Calculated properties

N substituting for O near the a-HfO2/a-In3GaZn2O8 interface, within non-crystalline In3GaZn2O8, 6.4 Å from interface no. 1 by HISS (remark: one site in one model; a metastable level in HSE06; includes a wider rearrangement of the stack; its depth differs with its charge; the same calculation in HSE06 missed its lab check) → transition level above valence band of amorphous In3GaZn2O8 (+4/+3) 1.91 eV
N on O's site with added H near the interface of amorphous Al2O3 on amorphous In3GaZn2O8, 0.1 Å into the amorphous In3GaZn2O8 from interface 1 by HISS (remark: one site in one model; one charge is only metastable; the glass itself may hold the carrier; the passivant doesn't stay bonded at the defect; includes a wider rearrangement of the stack; its depth differs with its charge; the same calculation in HSE06 missed its lab check) → transition level above valence band of amorphous In3GaZn2O8 (+4/+3) 3.53 eV